r2SCAN predicts that Li2MoO4 [R-3] has a Bader charge on O of -1.14 e.